Formula	Symmetry	Case	Method	Result
La2SiCl2	R-3m	-	r2SCAN+rVV10	E_above_hull 30 meV per atom; E_coh 5.07 eV per atom; ρ 4.10 g/cm3
TlCoInCl6	C2	-	r2SCAN+U+rVV10	E_form -1.2 eV per atom
Al₃N₃Y₂Zr₄	C2/c, #15	-	DFT-r2SCAN	average QTAIM charge of Y 1.65 e; average QTAIM charge of Zr 1.43 e; average QTAIM charge of Al -1.06 e; average QTAIM charge of N -1.95 e
BaGa₆Y₂	P6/mmm, #191	-	DFT-r2SCAN	L* value 70; a* value 6; color parameter b* 0.00; CIE 1976 a,b chroma 6
AgBaScSeTe₂	Cmcm, #63	-	r2SCAN+rVV10	splitting of the top two valence bands 0.10 eV
Ge₂MgNiO₆	C2/c, #15	-	r2SCAN+U	E_form -2.0 eV per atom
K3TcH8	I-42m	-	DFT-r2SCAN	electron effective mass 1.50 m_e
Mg5Au6Zn	Immm	-	DFT-r2SCAN	E_form -0.5 eV per atom
BaBiPt	Imma, #74	-	r2SCAN+rVV10	(ρλ)_max (worst transport axis) 130 ×10⁻¹⁶ Ω m²
Fe₃Si₂Y	P6/mmm, #191	-	DFT-r2SCAN	interband imaginary permittivity ε″ at 3 eV 13; interband imaginary permittivity ε″ at 5 eV 9.0
barium stannate	Pnma, #62	119Sn Mössbauer spectroscopy	DFT-r2SCAN	chemical isomer shift of tin relative to SnO₂ or CaSnO₃ 0.54 mm/s; Sn Mössbauer ΔEQ 1.91 mm/s; EFG Vzz (Sn) -21.9 ×10²¹ V/m²; (Vxx − Vyy)/Vzz at the Sn site 0.56
AgGa₂Zn₆	Immm, #71	-	DFT-r2SCAN	elastic modulus c44 52.6 GPa; elastic modulus c55 16.5 GPa; elastic modulus c66 65.6 GPa
TiV₂W₂	P2₁/m, #11	-	DFT-r2SCAN	partial DOS of Ti 3d states at EF per eV and Ti atom 1.07; partial DOS of V 3d states at EF per eV and V atom 1.13; partial DOS of W 5d states at EF per eV and W atom 0.57
CsTlV2Br8	R-3	-	r2SCAN+U+rVV10 shifted to the HSE06 gap	real part of the refractive index at 589 nm with the electric field perpendicular to c 1.96; real part of the refractive index for E ∥ c at 589 nm 1.94
GeO₃Tl₂	Cmc2₁, #36	-	r2SCAN+rVV10	E_above_hull 5 meV per atom; E_coh 4.23 eV per atom; ρ 8.24 g/cm3; DFT+SOC formation energy -1.297 eV per atom
La2YP2	P4/mbm	-	r2SCAN+rVV10	minimum La–P interatomic distance 2.95 Å; minimum Y–P interatomic distance 2.95 Å
Ni₂PTa	Pnma, #62	-	DFT-r2SCAN	bare conduction-electron plasma energy Ep 1.65 eV; lowest bare plasma energy over all polarisations 1.56 eV; lowest plasmon energy 21.82 eV; solar absorptance of an opaque sample 44 %; luminous transmittance of a 10 nm thick film 19 %; spectral extent of optical hyperbolicity 0.00 eV
VMnRhIr	Pmmm	-	DFT-r2SCAN	elastic modulus c11 330 GPa; elastic modulus c12 178 GPa; elastic modulus c13 173 GPa; elastic modulus c22 288 GPa; elastic modulus c23 140 GPa; elastic modulus c33 289 GPa
Ba₁₁S₂₆Ta₆	P1, #1	-	r2SCAN+rVV10	elastic modulus c11 66.6 GPa; elastic modulus c12 27.3 GPa; elastic modulus c13 22.4 GPa; elastic modulus c22 57.4 GPa; elastic modulus c23 28.1 GPa; elastic modulus c33 101 GPa
Al₃Cr₄	I4/mmm, #139	-	DFT-r2SCAN	compression modulus 108 GPa
CuRhTiZn	I4̄m2, #119	-	DFT-r2SCAN	bare conduction-electron plasma energy Ep 2.03 eV; lowest bare plasma energy over all polarisations 1.37 eV; lowest plasmon energy 13.77 eV; solar absorptance of an opaque sample 44 %; luminous transmittance of a 10 nm thick film 19 %; spectral extent of optical hyperbolicity 0.00 eV
CuSe₄TiZr	Imma, #74	-	DFT-r2SCAN	plasma energy 1.53 eV; root mean square (RMS) electron velocity on the Fermi surface 2.22 ×10⁵ m/s; resistivity–mean free path product (ρλ) 50.9 ×10⁻¹⁶ Ω m²; minimum unscreened plasma frequency 1.42 eV; ħω_p (max) 1.65 eV; ρ0λ along the best axis 43.8 ×10⁻¹⁶ Ω m²
Au₂GeMgSr	Imm2, #44	-	DFT-r2SCAN	E_form -0.6 eV per atom
PrRhSn	P6̄2m, #189	-	DFT-r2SCAN	interband imaginary permittivity ε″ at 0.5 eV 43; interband imaginary permittivity ε″ at 0.75 eV 27; interband imaginary permittivity ε″ at 1 eV 22; interband imaginary permittivity ε″ at 1.25 eV 22; interband imaginary permittivity ε″ at 1.5 eV 20; interband imaginary permittivity ε″ at 2 eV 20